Calculated properties

According to MACE-MPA-0 (machine-learned potential), HfAuGa (No. 189) has a stiffness matrix element C44 of 64.12 GPa, a Voigt-Reuss-Hill Poisson ratio ν_VRH of 0.353, a polycrystalline longitudinal sound velocity of 3.848 km/s, a S-wave velocity of the polycrystalline material of 1.835 km/s and a Debye characteristic temperature from elastic data of 233.5 K.
According to MACE-MPA-0 (machine-learned potential), MgLuPd4In2 (R-3m) has a stiffness matrix element C44 of 21.09 GPa, a Voigt-Reuss-Hill Poisson ratio ν_VRH of 0.386, a polycrystalline longitudinal sound velocity of 3.680 km/s, a S-wave velocity of the polycrystalline material of 1.585 km/s and a Debye characteristic temperature from elastic data of 203.4 K.